{"formula": "RhY3C4", "sg": "#71", "xc": "DFT (r2SCAN)", "average Bader volume per Y atom [Å3]": 13.8, "average Bader volume per Rh atom [Å3]": 17.8, "average Bader volume per C atom [Å3]": 13.1}
{"formula": "Zn2Mg5La", "sg": "#71", "xc": "DFT (r2SCAN)", "average Bader volume per La atom [Å3]": 27.6, "average Bader volume per Mg atom [Å3]": 12.5, "average Bader volume per Zn atom [Å3]": 46.1}
{"formula": "Mo6W5Ta", "sg": "#71", "xc": "DFT (r2SCAN)", "average Bader volume per Ta atom [Å3]": 14.5, "average Bader volume per W atom [Å3]": 16.8, "average Bader volume per Mo atom [Å3]": 15.4}
{"formula": "ScCoPtGa", "sg": "F-43m", "xc": "DFT (r2SCAN)", "average Bader volume per Sc atom [Å3]": 9.5, "average Bader volume per Co atom [Å3]": 14.1, "average Bader volume per Pt atom [Å3]": 22.6, "average Bader volume per Ga atom [Å3]": 13.5}
{"formula": "In2YNa3O6", "sg": "#12", "xc": "DFT (r2SCAN)", "average Bader volume per Na atom [Å3]": 8.2, "average Bader volume per Y atom [Å3]": 12.2, "average Bader volume per In atom [Å3]": 12.0, "average Bader volume per O atom [Å3]": 15.6}
{"formula": "Sn2TeSe2", "sg": "Immm", "xc": "r2SCAN+rVV10", "average Bader volume per Sn atom [Å3]": 20.6, "average Bader volume per Te atom [Å3]": 39.6, "average Bader volume per Se atom [Å3]": 31.9}
{"formula": "Pt7Ca2BaB2", "sg": "#166", "xc": "DFT (r2SCAN)", "average Bader volume per Ba atom [Å3]": 20.0, "average Bader volume per Ca atom [Å3]": 13.6, "average Bader volume per Pt atom [Å3]": 20.9, "average Bader volume per B atom [Å3]": 6.6}
{"formula": "Mo5NbTa4", "sg": "#123", "xc": "DFT (r2SCAN)", "average Bader volume per Ta atom [Å3]": 15.5, "average Bader volume per Nb atom [Å3]": 15.0, "average Bader volume per Mo atom [Å3]": 17.9}
{"formula": "ReLiK4O6", "sg": "#12", "xc": "DFT (r2SCAN)", "average Bader volume per K atom [Å3]": 17.8, "average Bader volume per Li atom [Å3]": 4.1, "average Bader volume per Re atom [Å3]": 8.8, "average Bader volume per O atom [Å3]": 16.1}
{"formula": "ThCaNa2Se4", "sg": "#10", "xc": "r2SCAN+rVV10", "average Bader volume per Na atom [Å3]": 9.7, "average Bader volume per Ca atom [Å3]": 13.8, "average Bader volume per Th atom [Å3]": 21.9, "average Bader volume per Se atom [Å3]": 39.4}
{"formula": "Zn3PtSr2", "sg": "#69", "xc": "DFT (r2SCAN)", "average Bader volume per Sr atom [Å3]": 19.9, "average Bader volume per Pt atom [Å3]": 33.3, "average Bader volume per Zn atom [Å3]": 23.9}
{"formula": "Cu2La2Ge3", "sg": "#63", "xc": "DFT (r2SCAN)", "average Bader volume per La atom [Å3]": 22.0, "average Bader volume per Cu atom [Å3]": 15.4, "average Bader volume per Ge atom [Å3]": 22.8}